formula & system & functional & remark & energy of the proposed path's top above the separately adsorbed reactants [eV] \\
\hline
reaction AlH(CH$_3$)$_2$Cl* + RuCl(CO)$_3$* → Al(CH$_3$)$_2$Cl* + RuHCl(CO)$_3$* on the Al-terminated RuAl(100) surface & - & r2SCAN+rVV10//rev-vdW-DF2 & the same calculation in rev-vdW-DF2 missed its lab check; no saddle, as the path falls straight to the products & 1.27 \\
step ScI* + H* → Sc* + HI* on the Al/Sc-terminated Al$_3$Sc(111) surface & - & r2SCAN+rVV10//rev-vdW-DF2 & the same calculation in rev-vdW-DF2 missed its lab check; no saddle, and the path may rise further; the top lies below the separated reactants or products & 2.74 \\
reaction Ru(MeCp)* + O* → Ru(cyclo[C(CH2)CHCHCHCH])* + OH* on Ru(0001) & - & RPBE//rev-vdW-DF2 & no saddle was found on the path & 1.56 \\
the reaction MoCl4* + H* → MoCl3* + HCl* on Mo(110) precovered with 5.3 H per nm² & 1.12 nm² cell & r2SCAN+rVV10//rev-vdW-DF2 & the same calculation in rev-vdW-DF2 missed its lab check on clean surfaces' barriers; it may split as it lands; no saddle, and the path may rise further & 2.69 \\